Calculated properties

- Zr4CoNi3Si4 in Pm: PET-OMat-S (machine-learned potential) mixing enthalpy with respect to Pnma ZrCoSi and Pnma ZrNiSi 8.240 meV per atom